DFT results

Formula	Space group	Theory	Volume [Å³ per atom]
Fe₄Ni₅	No. 139	PBEsol	11
Zn₃S₂Se	No. 157	PBEsol	20
ZrW₂Mo₃N₆	No. 149	MACE-MPA-0 (machine-learned potential)	10
Sr2Pd2In3	C2/m	PET-MAD-S 1.6 (machine-learned potential)	25
Sc₃Au₂Ga₄	No. 12	PBEsol	18
Bi3Sb3Te8	C2/m	PBEsol	34
Sn₂Si₅C	No. 82	r2SCAN	20
Ag₂PbTe₃	No. 8	PET-MAD-S 1.6 (machine-learned potential)	35
RhPt2Ni2Al5	P4/mmm	r2SCAN+rVV10	13
La₂AgGa₂	No. 127	r2SCAN	25
Hf₂Ge	No. 140	MACE-MPA-0 (machine-learned potential)	19
CsLaSnF₆	No. 150	r2SCAN	17